DFT results

Formula  Space group  System  Method  V/N [Å^3/atom]
FeCoPt3Ni3  P-4m2  -  SevenNet-l3i5 (machine-learned potential)  12.7
Cu2InGaO4  P-3m1  -  PBE  12.9
InAl4As4Sb  Imm2  +1.2% uniaxial strain along [100]  MACE-MPA-0 (machine-learned potential)  25.8
Ti3Se5Te  P3m1  -  r²SCAN+D3(BJ)  22.7